DFT results

C11H15NO4 in P21 / r2SCAN+rVV10 / energy spacing of the two uppermost valence bands 0.00 eV